Compound, Symmetry, System, Theory, Result
B2AsSb, "R3m, rhombohedral", +3% axial strain in the [1-100] direction, PET-MAD-S 1.6 (machine-learned potential), energy difference ΔE with respect to the unstrained lattice 9.299 meV atom⁻¹; tension-positive uniaxial stress 6.402 GPa
AuNb2Ta2, "C2/m, monoclinic", -, vdW-DF3-opt2, electronic density of states near the Fermi level (within about 0.4 eV) 0.930 states/eV per atom; ΔE_mix vs. I4/m Ta4Au and I4/m Nb4Au -2.259 meV atom⁻¹